DFT results

4H-SiC in P6₃mc, pair made of interstitial C and a P atom occupying a Si lattice site (Cᵢ–P_Si), 4H polytype, charge +1, spin 1, on the hexagonal site of Si, about Cs symmetry, nucleus: C with 1 P at 1.82 Å and 3 Si at 1.92 to 1.94 Å, 3.3 Å from the atom with the most spin, mean of 2 alike by hybrid DFT (HSE06) -> smallest-magnitude principal component of the carbon-13 HFC tensor 13.7 MHz, A(¹³C) principal value (second largest in magnitude) 13.7 MHz, ¹³C hyperfine principal value A_zz (largest in magnitude) 19.0 MHz, part of the ¹³C hyperfine constant a_iso due to core-electron spin polarization -1.17 MHz